Simulation summary

According to r²SCAN, δ-tantalum nitride [Fm-3m] has a total DOS at the Fermi energy of 0.408 states/eV per atom and a Fermi velocity averaged over the Fermi surface of 9.711 10⁵ m/s.